Simulation summary

- ScInN2 (P4/nmm): PET-OMat-S (machine-learned potential) lowest zone-centre optic mode frequency (negative when imaginary) 109.4 cm-1